Calculated properties

r2SCAN shifted to the HSE06 gap+SOC run on lead indium chloride PbIn2Cl4 (#55) finished: calculated onset energy in excess of the band gap Eg = 0.23 eV, direct-transition absorption onset at α = 10 × 10⁴ cm⁻¹ = 3.56 eV, α_dir(589 nm) = 0.00 per μm, ideal PCE at 0.5 μm absorber thickness (direct transitions only) = 6.7 %